Calculated properties

compound & space group & theory & remark & energy of mixing from CdHgZn2S4 and CdHgZn2Se4 in the R3m structure [meV/atom] \\
\hline
monoclinic Cd2Hg2Zn4Se7S & Pm, No. 6 & ωB97X & doubtful: it includes the strain energy of another functional's geometry & -5.025 \\